compound; space group; system; method; remark; net spin moment of the cell [μB]; largest spin moment on one atom [μB]
Cs2KCuF6 double perovskite; -; O(F), 1 out of 24; r²SCAN; -; 9; 1.227
W3MoS5Te3; Pm; neutral S vacancy (site 2 of 5), 24-atom cell; LDA; -; 0.056; 0.019
K3AuSe2; R-3c; neutral Se-on-Au antisite, 24-atom cell; GGA-PBEsol; -; 1; 0.239
scheelite-type SrMoO4; I41/a; In(Sr), 1 out of 4; GGA-PBEsol; doubtful: it relaxed to a cell whose proportions differ from the given one's by over 8%; 0.954; 0.352
Mn2CoAl; F-43m; Au(Al), Au doping level: 6.25%; r²SCAN; doubtful: the run may have ended in a false, metastable or unconverged electronic or spin state; 126; 3.637
orthorhombic CuGeO3; Pmma; B substituting for Ge, 1 in 8; rVV10; not the ground state; 7; 0.584
Li4CuCl5; R3m; Hg(Li) (site 3 of 4), 1 out of 16; GGA-PBEsol; doubtful: the moment doesn't fit the electron count, so bands are partly filled on this k-mesh; 0.556; 0.109
Y2MnNiO6; C2/m; neutral Y vacancy, 40-atom cell; r²SCAN; -; 17; 2.799
MgZn2Se3; I-4m2; Cu substituting for Mg, 11.1% Cu; r²SCAN; -; 1; 0.329
wolframite-type NiMoO4; -; Mn(Ni), 1 out of 4; GGA-PBEsol; "not the ground state; doubtful: the moment doesn't fit the electron count, so bands are partly filled on this k-mesh"; 9.25; 3.178
AuAsS4; P-1; Au(S)^0 (site 3 of 4), simulation box of 36 atoms; GGA-PBEsol; -; 1; 0.238
orthorhombic SiS2; Ibam; Rh substituting for Si, 10% Rh; r2SCAN+rVV10; -; 1; 0.480